Computed values

Formula, Space group, Theory, Remark, Result
rhombohedral Cu₉HfIn₂, "R-3m, #166", r2SCAN, -, hyperbolic window width 0.00 eV; average interband contribution to Im(ε) in the 800–2500 nm range 59
monoclinic Ba₆IrN, "C2/m, #12", r2SCAN+rVV10, "metallic, and in good metals electrons carry most of the heat", K/G 1.79; longitudinal acoustic velocity 2.30 km s⁻¹; v_t 1.30 km s⁻¹; average sound velocity 1.45 km s⁻¹; Debye temperature T_D 122 K; minimum lattice thermal conductivity κ_min 0.22 W/(m·K)
Ag3ZnCl6, Cmc21, r2SCAN, -, heat of formation -0.81 eV/atom
orthorhombic Al₂Cr, "Cmcm, #63", r2SCAN, -, cell volume per atom 14.1 Å³ per atom
orthorhombic CSc₃Si, "Cmcm, #63", r2SCAN, -, net spin moment 0.23 Bohr magnetons per atom
orthorhombic AlLaS₃, "Pna2₁, #33", r2SCAN, -, cell volume per atom 23.4 Å³ per atom
tetragonal Cu₂O₄Sb₂Se₂Y, "I4/mmm, #139", r2SCAN+rVV10, -, Bader partial charge averaged over Y sites 2.27 e; Bader partial charge averaged over Cu sites 0.41 e; Bader partial charge averaged over Sb sites 1.87 e; Bader partial charge averaged over O sites -1.36 e; Bader partial charge averaged over Se sites -0.70 e
tetragonal Mn₃Pd₁₂Sb, "P4/mmm, #123", r2SCAN, "metallic, and in good metals electrons carry most of the heat", K/G 2.89; longitudinal acoustic velocity 4.72 km s⁻¹; v_t 2.30 km s⁻¹; average sound velocity 2.58 km s⁻¹; Debye temperature T_D 310 K; minimum lattice thermal conductivity κ_min 0.84 W/(m·K)
orthorhombic CaInSn₄, "Cmmm, #65", r2SCAN, -, imaginary part of the interband dielectric function at 3 eV 12; imaginary part of the interband dielectric function at 5 eV 2.8
cubic As₃Zr₄, "I-43d, #220", r2SCAN, -, minimum zirconium–arsenic bond distance d_min 2.71 Å
cubic Cr₃W, "Fm-3m, #225", r2SCAN, -, density of electronic states at ε_F 0.20 per eV per atom
monoclinic C₆H₄AgN₃O₃, "P2₁/c, #14", r2SCAN+rVV10, -, V_zz at the Ag nucleus -9.70 ×10²¹ V/m²; EFG asymmetry parameter η at the Ag site 0.09
tetragonal F₈LaLi₂Np, "I-4, #82", r2SCAN+U, -, cell volume per atom 13.6 Å³ per atom
Mg6Bi2PN, Fm-3m, r2SCAN, -, nitrogen 2p occupation number per atom 5.0; centre of gravity of the occupied N 2p states with respect to the top of the valence band -3.83 eV
monoclinic RbSe₅Tl, "Cm, #8", r2SCAN+rVV10 shifted to the HSE06 gap, -, "calculated absorption onset relative to the band gap 0.23 eV; E_onset (direct absorption, α = 10/μm) 1.77 eV; absorption coefficient at 589 nm from direct transitions 19 per μm; ideal solar cell efficiency η (thickness L = 0.5 μm, direct absorption) 25.9 %"
triclinic AlCa₃FO₁₄Si₃Ti₂, "P-1, #2", r2SCAN shifted to the HSE06 gap, -, "E_onset (direct absorption, α = 1/μm) 4.87 eV; calculated absorption onset relative to the band gap 0.07 eV; E_onset (direct absorption, α = 10/μm) 5.06 eV; absorption coefficient at 589 nm from direct transitions 0.00 per μm; ideal solar cell efficiency η (thickness L = 0.5 μm, direct absorption) 0.0 %"